Calculations on a C atom (in C4H11O2Si; bonded to 2 H, C and Si) of the adsorbed product of the step O-Si(nPr)(OMe)2* + H2O → O-Si(nPr)(OH)(OMe)* + MeOH (earlier: Si(nPr)(OMe)3 binds at O-H and loses OMe as MeOH) on (101) face of alpha-cristobalite SiO₂ carrying 4.9 hydroxyls per square nanometre as single silanols (coverage 0.61 per nm²) with HSE06 ΔSCF on r²SCAN+rVV10 geometries (remark: not checked against measurements; the product may have lower forms) yield a core-level C 1s binding-energy shift (relative to C bonded to 2 H, C and Si in gaseous Si(nPr)(OMe)3) of 0.23 eV.